Simulation summary

HSE06 gives the (110) Y$_2$ZnIn surface in P4/mmm (10.1 Å thick film) a mean density of states in a window of roughly ±0.2 eV centred on E$_F$ of 0.697 states/eV per atom.

AM05 predicts that the (001) BaScCuTe$_3$ surface in P2$_1$/m (9.2 Å thick film) has an E$_{vac}$ − E$_{VBM}$ of 4.64 eV.

r2SCAN+D3(BJ)+SOC predicts that the (001) SrPtGe surface in P2$_1$3 (9.9 Å thick film) has a vacuum work function of 3.34 eV.

r2SCAN gives Sn substituting for Ga (site 1 of 2) in AgAuGa2Se4 in I-4 (1 in 10) an a of 5.964 angstrom, a cell length c of 11.31 angstrom, an average of the 4 shortest interatomic distances from the doping site of 2.695 angstrom and a volume change per atom of 1.895 %.

r2SCAN gives Ta substituting for Sc in ScAu2Zn in Fm-3m (1 in 8) an a of 6.516 angstrom, an average of the 8 shortest interatomic distances from the doping site of 2.765 angstrom and a volume change per atom of -0.489 %.

r2SCAN predicts that Y$_3$WO$_7$ in C222$_1$ has an a of 7.517 angstrom, a b-axis lattice constant of 10.45 angstrom and a cell length c of 7.421 angstrom.

WC gives substitutional Cl on the Se site in stannite-type Cu$_2$ZnSnSe$_4$ (1/16 substitution) (remark: doubtful: it includes the strain energy of another functional's geometry) an energy of substitution of -0.30 eV.

r2SCAN+rVV10 predicts that a 2D slab of 2H-VS$_2$ (3-layer) has a vacuum work function of 5.95 eV.

PBEsol predicts that the (11-20) surface of Ba2Pd6AlSb in R-3m (6.8 Å film) (remark: doubtful: the cells may differ in a second way, such as a distortion that only some of them made, so their differences needn't come from the stated change) has a vacuum work function of 3.94 eV.

r2SCAN+SOC gives TaNbGe4 in C2/m a mean density of states in a window of roughly ±0.2 eV centred on E$_F$ of 0.269 states/eV per atom.

r2SCAN+D3(BJ) gives a sheet of NbNiTe5 in Cmcm (2 layers) a cleavage energy of 0.45 J/m^2.

r2SCAN predicts that a neutral vacancy on the Br sublattice (next to 1 Hg) in Cs$_2$PtHgBr$_6$ in I4/mmm (30-site supercell) has an average outward movement of the atoms coordinating the defect site of -0.011 angstrom and a largest displacement of a host atom of 0.275 angstrom.